HSE06 predicts that an O4SiTi(001) slab (#113) (5.7 Å thick layer) has a mean distance to the closest neighbouring atom of 1.676 Å, a separation of the film's two opposite outermost atomic planes of 4.675 Å and a closest atom–atom distance of 1.628 Å. r2SCAN predicts that a B2 ScZn(110) slab (11.7 Å thick layer) has a mean distance to the closest neighbouring atom of 2.859 Å, a separation of the film's two opposite outermost atomic planes of 9.436 Å and a closest atom–atom distance of 2.842 Å. r2SCAN predicts that the (010) surface of In3Se4 (C2/m) (9.9 Å film) has a mean distance to the closest neighbouring atom of 2.630 Å, a separation of the film's two opposite outermost atomic planes of 10.14 Å and a closest atom–atom distance of 2.451 Å. r2SCAN predicts that an intermetallic MgLaZnIn2(100) slab (#119) (4.5 Å thick layer) has a mean distance to the closest neighbouring atom of 2.846 Å, a separation of the film's two opposite outermost atomic planes of 3.503 Å and a closest atom–atom distance of 2.696 Å. r2SCAN predicts that the (010) surface of La3Zn2Sn2 (Immm) (9.0 Å film) has a mean distance to the closest neighbouring atom of 2.836 Å, a separation of the film's two opposite outermost atomic planes of 7.249 Å and a closest atom–atom distance of 2.447 Å. r2SCAN gives the (111) surface plane of Y6In2C (yttrium indium carbide) (#225) (16.8 Å thick layer) a mean distance to the closest neighbouring atom of 2.634 Å, a separation of the film's two opposite outermost atomic planes of 14.31 Å and a closest atom–atom distance of 2.376 Å. HSE06 gives an O6Si2Zr(001) slab (#15) (5.1 Å thick layer) a mean distance to the closest neighbouring atom of 1.678 Å, a separation of the film's two opposite outermost atomic planes of 4.457 Å and a closest atom–atom distance of 1.615 Å. HSE06 gives the (001) surface plane of CdTe (cadmium telluride) (#62) (7.7 Å thick layer) a mean distance to the closest neighbouring atom of 2.782 Å, a separation of the film's two opposite outermost atomic planes of 5.706 Å and a closest atom–atom distance of 2.727 Å.